the aqueous cleavage of the Si-O bond of Si(OH)2-O in the ring Si(OH)2O(SiH2O)2 (a cluster model of strained SiO2) by OH⁻, 3 further explicit waters, etchant at 1 mol/L, associative path by ωB97M-V/SMD//B3LYP-D4 (remark: this method missed its lab check) => gas-phase electronic part of the Gibbs energy barrier at 25 °C 52.6 kJ/mol, continuum solvation part of the Gibbs energy barrier at 25 °C 6.9 kJ/mol, zero-point part of the Gibbs energy barrier at 25 °C -6.8 kJ/mol, thermal enthalpy part of the Gibbs energy barrier at 25 °C -3.2 kJ/mol, entropic (-TΔS) part of the Gibbs energy barrier at 25 °C 8.0 kJ/mol
the gas-phase dissociative electron attachment e⁻ + GaF → Ga⁻ + F by CCSD(T)//ωB97X-D3(BJ) (remark: not checked against measurements; an atom's spin-orbit lowering may be too small) => thermochemical threshold energy at 0 K 5.74 eV
amorphous HfO2 with 6.7 OH/nm² after adsorption of 6.7 HF/nm², removal of one surface atom as H2O(g), surface area of 1.20 nm² per cell by RPBE//r2SCAN+rVV10 (remark: not checked against measurements; a rebuilt layer, which a real surface needn't reach; an upper bound; one patch of a glass that a learned potential made) => removal energy (at the easiest site found, with any ligands taken from the surface) 0.44 eV
aqueous-phase scission of the Si-O linkage by HF with H3O⁺ in the Si(CH3)3-OSiH3 cluster representing a low-κ organosilicate dielectric, direct reaction with 1 M pre-associated etchant without forming an adduct, 3 extra explicit solvent waters by r2SCAN-D4/SMD//B3LYP-D4 (remark: this method missed its lab check) => Gibbs energy barrier at 25 °C (largest rise from the reactants or any minimum reached first) 85.5 kJ/mol, log10 of the Eyring rate per bond in s⁻¹ (25 °C, 1 mol/L of preassociated etchant) -2.2
aqueous acid attack by H3O⁺ on cluster-modeled GaAs (Ga(OH)2(H2O)-AsH2) with hydrolytic Ga-As bond rupture, explicit solvation by 3 extra waters, 1 molar etchant, hydrolytic mechanism by ωB97M-V/SMD//B3LYP-D4 (remark: this method missed its lab check; includes the metal's uptake of water; the metal may hold too few waters) => electronic energy of the reactant complex relative to the separated reactants -92.3 kJ/mol, electronic energy of the first transition state relative to the separated reactants (H transfer) -4.7 kJ/mol, electronic energy of the intermediate relative to the separated reactants (with the bond whole and no new group other than water on the metal) -53.7 kJ/mol, electronic energy of the second transition state relative to the separated reactants (Ga-As breaks) -57.0 kJ/mol, electronic energy of the product complex relative to the separated reactants -57.3 kJ/mol
beta-silicon nitride, Ta_{i}, charge +2, spin 3/2, about S6 symmetry, nucleus: Ta with 6 N at 2.37 Å, part of the defect and with the most spin by HSE06 => net spin on the atom (in its Voronoi cell) 2.245 electrons, net s spin on the atom (in its PAW sphere) 0.591 electrons, net p spin on the atom (in its PAW sphere) -0.003 electrons, net d spin on the atom (in its PAW sphere) 1.848 electrons, net f spin on the atom (in its PAW sphere) 0.001 electrons
Cu6/W(110), lowest-energy structure found, unreacted with the surface by RPBE (remark: the same calculation in r2SCAN+rVV10 missed its lab check) => binding energy per atom against isolated adatoms (positive if bound) 0.16 eV, energy to detach one atom as an isolated adatom 0.25 eV, energy per atom relative to the bulk metal -0.19 eV, binding energy per atom against free atoms (positive if bound) 3.23 eV, energy to split into adsorbed clusters of 4 and 2 atoms 0.32 eV, energy to split into adsorbed clusters of 3 and 3 atoms 0.35 eV
a-Al2O3 slab with 7.2 surface OH per nm², reaction O-H* + MoCl5 → O-MoCl4* + HCl at a full inhibitor layer of benzenethiol (bound by PhSH + OH* → C6H5S* + H2O; 2.7 per nm²), A = 1.11 nm² per cell by HSE06-D3(BJ)//r2SCAN+rVV10 (remark: not checked against measurements; one patch of a glass that a learned potential made; the separated products may be too high; the slab has a lower form) => reaction energy (from the separated reactants to the separated products) -1.42 eV
C on Si's site near the interface of SiO2 on the polar faces of 4H-SiC, 1.4 Å into the 4H-SiC from interface 2, the C face, (000-1), of 4H-SiC against SiO2, at a site bonded to 4 C, Fermi level at the VBM of 4H-SiC, against graphite and Si by r2SCAN (remark: one site in one model; not checked against measurements) => formation energy (charge +1) 3.71 eV, formation energy (charge 0) 3.43 eV, formation energy (charge -1) 6.43 eV
bare Ru(0001) slab, reaction Ru(tmm)(CO)3 → Ru(tmm)(CO)2* + CO* (Ru(tmm)(CO)3 = tricarbonyl(trimethylenemethane)ruthenium) at a full inhibitor layer of ethanethiol (bound by EtSH → C2H5S* + ½ H2; 6.3 per nm²), less one molecule per cell,, supercell area 1.57 nm², p_gas = 10 Pa by transition-state theory on r2SCAN+rVV10 (remark: not checked against measurements; a spectator ligand has slipped on or left its metal; from a constrained structure, not a true saddle; the inhibitors move aside, over an unknown barrier; the product can fall back, so it assumes a further step that takes 1 s; the top may be a constrained point on the way into the layer; with estimated vibrations) => log10 of the net rate per site in s⁻¹, ignoring competing reactions (150 °C) -16.2, log10 of the net rate per site in s⁻¹, ignoring competing reactions (250 °C) -15.3, log10 of the net rate per site in s⁻¹, ignoring competing reactions (350 °C) -15.1
layered hexagonal (held flat) ZnO with Mg on 16.7% of the cation sites, clamped to the wurtzite phase's (0001) plane at +2% biaxial strain, one quasi-random Zn40Mg8O48 cell by HSE06 on r2SCAN+rVV10 geometries (remark: this method missed its lab check) => calculated band gap (counting any defect levels) 3.3 eV
melt-quenched amorphous InGaZnO4 (quench rate 270 K/ps), Ga atom (bonded to 4 O; 3.08 Å from the defect) at interstitial H (charge -1; as H on metal; nearest metals In at 1.8 Å, Zn at 2.1 Å, In at 2.8 Å, Ga at 3.1 Å and Zn at 3.3 Å) by LAK on r2SCAN geometries (remark: such values missed their lab check; a learned potential made the glass; usually not the lowest form at this charge; includes a lasting rearrangement of the glass) => quadrupole coupling C_Q of ⁷¹Ga 20.5 MHz
HfNi4P2 (P42/mnm, tetragonal), relaxed using the r2SCAN functional by r2SCAN => mean Fermi velocity 2.87 ×10⁵ m/s
isolated neutral Co–Te diatomic system, lowest-energy electronic solution found, vs. two non-interacting atoms by scalar-relativistic r2SCAN (remark: not checked against measurements) => interaction energy (0.3 Å apart) 8720.0 eV, interaction energy (0.35 Å apart) 5881.3 eV, interaction energy (0.4 Å apart) 4113.0 eV, interaction energy (0.45 Å apart) 2957.7 eV, interaction energy (0.5 Å apart) 2117.2 eV, interaction energy (0.6 Å apart) 1130.4 eV
bare Si(100), with buckled dimers (p(2×2)), C atom (bonded to O and Cr, and to Si of the surface) of intact adsorbed Cr(CO)6, coverage 0.85 per nm² by HSE06 ΔSCF on r2SCAN+rVV10 geometries (remark: its lab check passed, but had no case like this; less sure, as electrons probably drifted into a level that the hole pulls down) => core-level C 1s binding energy (from the vacuum level of the adsorbate-free surface, calibrated to one measured line) 290.88 eV
bare TiSi2 (001) substrate (C54 phase), surface Ti atom (bonded to 8 Si, and to Cl of the adsorbate; 0.1 Å above the adsorbate-free surface's top heavy atom) beside reacted Si2Cl6 (split into Cl2Si2 (on Si and Ti), 3 × Cl (on Ti) and Cl (on Si and Ti)), coverage 0.64 × 10¹⁴ cm⁻² by RPBE ΔSCF on r2SCAN+rVV10 geometries (remark: its lab check passed, but had no case like this; the thin slab distorts; the surface is metastable, as it has a lower form; its calibration, in a metal, may not carry over; other products may be lower) => core-level Ti 2p3/2 binding energy (from the Fermi level, calibrated to one measured line) 454.16 eV